First-principles data

formula, symmetry, theory, formation energy [eV/atom], experiment
Ag2O3, Fdd2, r²SCAN, -0.04, formation enthalpy = 33.91 kJ/mol
copper thorium oxide (Cu6ThO8), Fm-3m, r²SCAN, -1.34, -
ZnAlPO, P1, r²SCAN+rVV10, -1.52, -
strontium scandium titanium oxide (Sr3ScTiO6), R-3c, r²SCAN, -3.28, -